HfInIrRh (space group I-4m2) was studied in r²SCAN, where its interband ε2 (3 eV) equals 16 and its interband ε2 (5 eV) equals 13. GeMnRu$_2$ (space group P4/mmm) was studied in r²SCAN, where its interband ε2 (3 eV) equals 20 and its interband ε2 (5 eV) equals 10. CaYS2 (space group P63/mmc) was studied in r²SCAN, where its interband ε2 (3 eV) equals 0.83 and its interband ε2 (5 eV) equals 3.3. Within r²SCAN, La3Ru2Ga9 (space group Immm) is found to have an interband ε2 (0.5 eV) of 54, an interband ε2 (0.75 eV) of 55, an interband ε2 (1 eV) of 39, an interband ε2 (1.25 eV) of 33, an interband ε2 (1.5 eV) of 30 and an interband ε2 (2 eV) of 23. Cu$_6$NiPd (space group P4/mmm) was studied in r²SCAN, where its interband ε2 (0.5 eV) equals 20, its interband ε2 (0.75 eV) equals 28, its interband ε2 (1 eV) equals 33, its interband ε2 (1.25 eV) equals 29, its interband ε2 (1.5 eV) equals 24 and its interband ε2 (2 eV) equals 16. Within r²SCAN, In$_2$Mg$_6$Zn (space group P-62m) is found to have an interband ε2 (3 eV) of 7.8 and an interband ε2 (5 eV) of 1.3. Within r²SCAN+rVV10, Bi$_2$CLa$_2$Sc$_2$ (space group I4/mmm) is found to have an interband ε2 (0.5 eV) of 38, an interband ε2 (0.75 eV) of 19, an interband ε2 (1 eV) of 14, an interband ε2 (1.25 eV) of 9.8, an interband ε2 (1.5 eV) of 8.1 and an interband ε2 (2 eV) of 8.8. Laves phase Fe$_3$GeU$_2$ was studied in r²SCAN, where its interband ε2 (3 eV) equals 19 and its interband ε2 (5 eV) equals 12. Within r²SCAN, Ag$_8$CaIn$_4$ (space group I4/mmm) is found to have an interband ε2 (3 eV) of 7.3 and an interband ε2 (5 eV) of 3.6. Au$_2$Mg$_4$Rh (space group R-3m) was studied in r²SCAN, where its interband ε2 (3 eV) equals 9.3 and its interband ε2 (5 eV) equals 4.2. Ni$_2$RuTi (space group P4/mmm) was studied in r²SCAN, where its interband ε2 (3 eV) equals 24 and its interband ε2 (5 eV) equals 8.8. LiRh (space group P-6m2) was studied in r²SCAN, where its interband ε2 (0.5 eV) equals 14, its interband ε2 (0.75 eV) equals 12, its interband ε2 (1 eV) equals 16, its interband ε2 (1.25 eV) equals 19, its interband ε2 (1.5 eV) equals 16 and its interband ε2 (2 eV) equals 11.